First-principles data

monoclinic LaAlSe2 in P2_1/m | DFT (r2SCAN) | lowest optical phonon at the zone centre (negative if imaginary) 64.23 cm⁻¹ | mean electronic relative permittivity 11.68 | long-wavelength refractive index (mean over directions) 3.417